Task: estimate the MN15-L result for CaB$_{2}$Se$_{4}$ (I4/m) (cell parameters taken from CaB$_{2}$S$_{4}$).
Answer: electron effective mass 0.71 mₑ